Simulation summary

zinc-blende SiGe (F-43m) (at 1.5 GPa) was studied in PET-OMAD-S (machine-learned potential), where its shear modulus (Hill average) equals 46.44 GPa, its Young's modulus (Hill average) equals 117.5 GPa, its elastic constant C11 equals 127.2 GPa, its elastic constant C12 equals 61.54 GPa, its elastic constant C44 equals 58.55 GPa and its Poisson's ratio (Hill average) equals 0.265.
Ag1 Ba1 Cd1 Pd1 (No. 160) was studied in MACE-MPA-0 (machine-learned potential), where its shear modulus (Hill average) equals 16.50 GPa, its Young's modulus (Hill average) equals 42.92 GPa, its elastic constant C11 equals 76.08 GPa, its elastic constant C12 equals 37.16 GPa, its elastic constant C13 equals 16.97 GPa and its elastic constant C33 equals 46.37 GPa.
Within SevenNet-0 (machine-learned potential), CsCuAlF6 (C2) is found to have a shear modulus (Hill average) of 11.58 GPa, a Young's modulus (Hill average) of 30.79 GPa, a Poisson's ratio (Hill average) of 0.330, a longitudinal speed of sound in a polycrystal of 3.561 km/s, a transverse speed of sound in a polycrystal of 1.794 km/s and an elastic Debye temperature of 231.5 K.
Within PET-OMat-S (machine-learned potential), Ag2 Ir2 Ni1 (No. 166) is found to have a shear modulus (Hill average) of 73.76 GPa, a Young's modulus (Hill average) of 194.8 GPa, an elastic constant C11 of 337.7 GPa, an elastic constant C12 of 136.5 GPa, an elastic constant C13 of 104.9 GPa and an elastic constant C33 of 272.5 GPa.
Within rVV10, P2 Se1 (No. 11) is found to have a shear modulus (Hill average) of 23.13 GPa, a Young's modulus (Hill average) of 54.51 GPa and a Poisson's ratio (Hill average) of 0.178.
Al1 Au4 Hf1 (No. 65) was studied in PET-MAD-S 1.6 (machine-learned potential), where its shear modulus (Hill average) equals 33.52 GPa, its Young's modulus (Hill average) equals 93.06 GPa, its Poisson's ratio (Hill average) equals 0.388, its longitudinal speed of sound in a polycrystal equals 3.419 km/s, its transverse speed of sound in a polycrystal equals 1.461 km/s and its elastic Debye temperature equals 189.3 K.
Within PET-OMAD-S (machine-learned potential), HgSiN2 (I-42d) is found to have a shear modulus (Hill average) of 58.25 GPa, a Young's modulus (Hill average) of 157.7 GPa, an elastic constant C11 of 231.7 GPa, an elastic constant C12 of 175.1 GPa, an elastic constant C13 of 145.1 GPa and an elastic constant C33 of 226.2 GPa.
Al2 Co2 Ge1 Si1 (No. 74) was studied in SevenNet-l3i5 (machine-learned potential), where its shear modulus (Hill average) equals 33.26 GPa, its Young's modulus (Hill average) equals 92.21 GPa, its highest zone-centre vibration of the computed cell equals 358.4 cm⁻¹, its energy of mixing from CoAlGe and CoAlSi in the P4/nmm structure equals -4.134 meV/atom, its Poisson's ratio (Hill average) equals 0.386 and its longitudinal speed of sound in a polycrystal equals 5.744 km/s.
Within MACE-MPA-0 (machine-learned potential), Cs1 Mg4 Sb3 (No. 123) is found to have a shear modulus (Hill average) of 13.19 GPa, a Young's modulus (Hill average) of 33.64 GPa, an elastic constant C11 of 48.58 GPa, an elastic constant C12 of 16.35 GPa, an elastic constant C13 of 14.48 GPa and an elastic constant C33 of 38.39 GPa.
Within PBEsol, Ba1 Ga2 Se4 (No. 87) is found to have a shear modulus (Hill average) of 7.08 GPa, a Young's modulus (Hill average) of 19.01 GPa, an elastic constant C11 of 42.20 GPa, an elastic constant C12 of 16.59 GPa and an elastic constant C13 of 2.59 GPa.
Al1 Ga3 N3 P1 (No. 160) was studied in MACE-MPA-0 (machine-learned potential), where its shear modulus (Hill average) equals 59.66 GPa, its Young's modulus (Hill average) equals 151.5 GPa, its elastic constant C11 equals 200.7 GPa, its elastic constant C12 equals 68.49 GPa, its elastic constant C13 equals 57.62 GPa and its elastic constant C33 equals 216.9 GPa.
Al1 In1 Te2 (No. 62) was studied in PBEsol, where its shear modulus (Hill average) equals 11.77 GPa, its Young's modulus (Hill average) equals 29.52 GPa, its Poisson's ratio (Hill average) equals 0.254, its longitudinal speed of sound in a polycrystal equals 2.564 km/s, its transverse speed of sound in a polycrystal equals 1.472 km/s and its elastic Debye temperature equals 156.1 K.
Ca6 Ni3 Pd1 Rh2 (No. 71) was studied in PET-OMat-S (machine-learned potential), where its shear modulus (Hill average) equals 14.85 GPa, its Young's modulus (Hill average) equals 41.01 GPa, its highest zone-centre vibration of the computed cell equals 225.0 cm⁻¹, its energy of mixing from Ca2NiPd and Ca2NiRh in the Fm-3m structure equals 1.408 meV/atom, its Poisson's ratio (Hill average) equals 0.381 and its longitudinal speed of sound in a polycrystal equals 3.946 km/s.
Ta3Cu (Cmmm) was studied in PET-OMAD-S (machine-learned potential), where its shear modulus (Hill average) equals 49.00 GPa, its Young's modulus (Hill average) equals 134.6 GPa, its Poisson's ratio (Hill average) equals 0.374, its longitudinal speed of sound in a polycrystal equals 3.953 km/s, its transverse speed of sound in a polycrystal equals 1.776 km/s and its elastic Debye temperature equals 235.7 K.
Mo1 Pt6 Zn1 (No. 123) was studied in PET-OMAD-S (machine-learned potential), where its shear modulus (Hill average) equals 95.99 GPa, its Young's modulus (Hill average) equals 255.5 GPa, its elastic constant C11 equals 349.2 GPa, its elastic constant C12 equals 202.7 GPa, its elastic constant C13 equals 205.1 GPa and its elastic constant C33 equals 341.0 GPa.
Within EAM (force field), Al2 Cu1 Pd1 Ta2 (No. 12) (remark: doubtful: it relaxed to a cell whose proportions differ from the given one's by over 8%) is found to have a shear modulus (Hill average) of 37.49 GPa, a Young's modulus (Hill average) of 103.0 GPa, a Poisson's ratio (Hill average) of 0.373, a longitudinal speed of sound in a polycrystal of 4.287 km/s, a transverse speed of sound in a polycrystal of 1.928 km/s and an elastic Debye temperature of 256.5 K.
Within GFN1-xTB (tight binding), HfSi3CGe3 (R3m) is found to have a shear modulus (Hill average) of 32.12 GPa, a Young's modulus (Hill average) of 85.18 GPa, an elastic constant C11 of 141.3 GPa, an elastic constant C12 of 62.14 GPa and an elastic constant C13 of 46.40 GPa.
Hf1 Hg1 La1 Sb3 (No. 11) was studied in MACE-MPA-0 (machine-learned potential), where its shear modulus (Hill average) equals 14.56 GPa, its Young's modulus (Hill average) equals 40.01 GPa, its Poisson's ratio (Hill average) equals 0.374, its longitudinal speed of sound in a polycrystal equals 2.868 km/s, its transverse speed of sound in a polycrystal equals 1.287 km/s and its elastic Debye temperature equals 142.7 K.
Ga2 Mg1 Te4 (No. 82) was studied in PBEsol, where its shear modulus (Hill average) equals 15.59 GPa, its Young's modulus (Hill average) equals 39.60 GPa, its elastic constant C11 equals 40.96 GPa, its elastic constant C12 equals 17.22 GPa, its elastic constant C13 equals 25.16 GPa and its elastic constant C33 equals 44.75 GPa.
Within PET-OMAD-S (machine-learned potential), Pb1 Te5 Zn4 (No. 44) is found to have a shear modulus (Hill average) of 7.90 GPa, a Young's modulus (Hill average) of 22.23 GPa, a Poisson's ratio (Hill average) of 0.408, a longitudinal speed of sound in a polycrystal of 2.917 km/s, a transverse speed of sound in a polycrystal of 1.151 km/s and an elastic Debye temperature of 123.8 K.
Al5 Rh3 (No. 187) was studied in PET-OMat-S (machine-learned potential), where its shear modulus (Hill average) equals 25.90 GPa, its Young's modulus (Hill average) equals 72.62 GPa, its elastic constant C11 equals 173.9 GPa, its elastic constant C12 equals 72.36 GPa, its elastic constant C13 equals 103.2 GPa and its elastic constant C33 equals 237.4 GPa.
Within PET-MAD-S 1.6 (machine-learned potential), Be2CdZnSe4 (R3m) is found to have a shear modulus (Hill average) of 31.98 GPa, a Young's modulus (Hill average) of 81.69 GPa, an elastic constant C11 of 101.8 GPa, an elastic constant C12 of 36.16 GPa, an elastic constant C13 of 34.62 GPa and an elastic constant C33 of 140.8 GPa.
Within SevenNet-l3i5 (machine-learned potential), NiTaP2 (P63/mmc) is found to have a shear modulus (Hill average) of 84.82 GPa, a Young's modulus (Hill average) of 221.1 GPa, an elastic constant C11 of 252.2 GPa, an elastic constant C12 of 118.0 GPa, an elastic constant C13 of 162.4 GPa and an elastic constant C33 of 343.3 GPa.
Ca1 Ga2 O4 (No. 227) was studied in GFN1-xTB (tight binding), where its shear modulus (Hill average) equals 39.04 GPa, its Young's modulus (Hill average) equals 105.0 GPa, its elastic constant C11 equals 147.1 GPa, its elastic constant C12 equals 96.07 GPa, its elastic constant C44 equals 51.96 GPa and its Poisson's ratio (Hill average) equals 0.345.
Within MACE-MPA-0 (machine-learned potential), Ca2AuN (R-3m) is found to have a shear modulus (Hill average) of 26.64 GPa, a Young's modulus (Hill average) of 68.88 GPa, an elastic constant C11 of 87.10 GPa, an elastic constant C12 of 37.24 GPa, an elastic constant C13 of 37.41 GPa and an elastic constant C33 of 100.8 GPa.
Mg3CdO4 (P-6m2) was studied in SevenNet-0 (machine-learned potential), where its shear modulus (Hill average) equals 38.22 GPa, its Young's modulus (Hill average) equals 103.1 GPa, its elastic constant C11 equals 153.2 GPa, its elastic constant C12 equals 113.7 GPa, its elastic constant C13 equals 78.79 GPa and its elastic constant C33 equals 176.5 GPa.
NbCo4Al5 (P4/mmm) was studied in MACE-MPA-0 (machine-learned potential), where its shear modulus (Hill average) equals 102.9 GPa, its Young's modulus (Hill average) equals 260.8 GPa, its elastic constant C11 equals 294.0 GPa, its elastic constant C12 equals 130.3 GPa, its elastic constant C13 equals 139.6 GPa and its elastic constant C33 equals 273.9 GPa.
Ga1 Hf2 Ni2 Sb1 (No. 122) was studied in SevenNet-l3i5 (machine-learned potential), where its shear modulus (Hill average) equals 39.07 GPa, its Young's modulus (Hill average) equals 107.1 GPa, its elastic constant C11 equals 208.0 GPa, its elastic constant C12 equals 99.74 GPa, its elastic constant C13 equals 102.4 GPa and its elastic constant C33 equals 211.6 GPa.
Within GAM, TaNbAs4 (Cm) is found to have a shear modulus (Hill average) of 91.30 GPa, a Young's modulus (Hill average) of 213.3 GPa, a Poisson's ratio (Hill average) of 0.168, a longitudinal speed of sound in a polycrystal of 5.083 km/s, a transverse speed of sound in a polycrystal of 3.212 km/s and an elastic Debye temperature of 401.9 K.
Within PET-MAD-S 1.6 (machine-learned potential), Cd5 Mg1 S2 Te4 (No. 156) is found to have a shear modulus (Hill average) of 13.47 GPa, a Young's modulus (Hill average) of 36.55 GPa, an elastic constant C11 of 61.98 GPa, an elastic constant C12 of 33.75 GPa, an elastic constant C13 of 29.90 GPa and an elastic constant C33 of 72.32 GPa.
MgAgAs-type LuNiSb (pressurized to 4 GPa) was studied in PET-OMAD-S (machine-learned potential), where its shear modulus (Hill average) equals 58.61 GPa, its Young's modulus (Hill average) equals 149.0 GPa, its elastic constant C11 equals 217.9 GPa, its elastic constant C12 equals 53.58 GPa, its elastic constant C44 equals 46.64 GPa and its Poisson's ratio (Hill average) equals 0.271.
Within PBEsol, chalcopyrite BeGeAs2 is found to have a shear modulus (Hill average) of 53.24 GPa, a Young's modulus (Hill average) of 129.3 GPa, an elastic constant C11 of 126.5 GPa, an elastic constant C12 of 50.71 GPa and an elastic constant C13 of 48.47 GPa.